diamond cubic Si [Fd-3m], interstitial Ir, charge 0, spin 1/2, about Cs symmetry, nucleus: Si with 4 Si at 2.33 to 2.52 Å and 1 Ir at 2.44 Å, 3.96 Å from the atom with the most spin, mean of 2 alike by PBEsol on HSE06 geometries (remark: the isotropic part lacks core polarization) -> ²⁹Si isotropic hyperfine coupling constant -1.04 MHz, silicon-29 dipolar hyperfine coupling constant (A∥ − A_iso)/2 -2.47 MHz
low quartz (SiO₂), B_Si–Cuᵢ complex, charge -1, spin 1/2, about C2 symmetry, nucleus: Si with 4 O at 1.65 to 1.71 Å and 1 Cu at 2.34 Å, 2.34 Å from the atom with the most spin by r²SCAN on HSE06 geometries (remark: this charge is never the stable one; the isotropic part lacks core polarization) -> ²⁹Si isotropic hyperfine coupling constant -273 MHz, silicon-29 dipolar hyperfine coupling constant (A∥ − A_iso)/2 -19.9 MHz
4H-SiC, B_C–V_C complex, 4H polytype, charge 0, spin 1/2, on the quasi-cubic site of C and the quasi-cubic site of C, about C1 symmetry, nucleus: Si with 2 C at 1.87 Å and 1 B at 1.92 Å, 3.23 Å from the atom with the most spin by HSE06 (remark: the isotropic part lacks core polarization) -> ²⁹Si isotropic hyperfine coupling constant -88.3 MHz, silicon-29 dipolar hyperfine coupling constant (A∥ − A_iso)/2 -10.3 MHz
beta-Si₃N₄, point defect O_N, charge -2, spin 1/2, on the N site with 3 Si at a mean 1.74 Å, about C1 symmetry, nucleus: Si with 1 O at 1.68 Å and 3 N at 1.79 to 1.83 Å, 2.92 Å from the atom with the most spin by r²SCAN on HSE06 geometries (remark: this charge is never the stable one; the isotropic part lacks core polarization) -> ²⁹Si isotropic hyperfine coupling constant -317 MHz, silicon-29 dipolar hyperfine coupling constant (A∥ − A_iso)/2 -18.2 MHz
orthorhombic Si₂N₂O [Cmc2₁], C_N–V_O complex, charge 0, spin 1/2, about C1 symmetry, nucleus: Si with 2 N at 1.76 to 1.77 Å and 1 C at 1.84 Å, 1.84 Å from the atom with the most spin by HSE06 (remark: the isotropic part lacks core polarization) -> ²⁹Si isotropic hyperfine coupling constant 39.2 MHz, silicon-29 dipolar hyperfine coupling constant (A∥ − A_iso)/2 0.88 MHz